Computed values

Ti₂HfN (space group Cmmm, #65); PET-OMAD-S (machine-learned potential); compression modulus: 133 GPa
Au₂VNb₂ (space group I4/mmm, #139); DFT (PBEsol); compression modulus: 199 GPa
InAl2NP2 (space group Cm); SevenNet-0 (machine-learned potential); compression modulus: 93 GPa
PbNi₂Ti (space group Fm-3m, #225); hybrid DFT (HSE06); compression modulus: 159 GPa
V₂Nb (space group Fd-3m, #227); SevenNet-0 (machine-learned potential); compression modulus: 194 GPa
In₂Au₃Mg (space group P-3m1, #164); DFT (PBEsol) (remark: doubtful: it relaxed to a cell whose proportions differ from the given one's by over 8%); compression modulus: 90 GPa
SnSi3 (space group P2/m); DFT (r2SCAN); compression modulus: 76 GPa
ordered Mg₀.₂₅Zn₀.₇₅S₀.₅Te₀.₅ (space group R3m, #160); DFT (LDA); compression modulus: 59 GPa